First-principles data

DFT (r2SCAN) run on phosphorus diffusion in the Cu lattice (remark: this method missed its lab check) finished: E(substitutional P) − E(most stable P state there) = 0.00 eV, energy of the P–vacancy complex on Cu sites above the most stable P configuration there = 0.88 eV, relative energy of the P interstitial or interstitialcy, referenced to the most stable P state there = 2.29 eV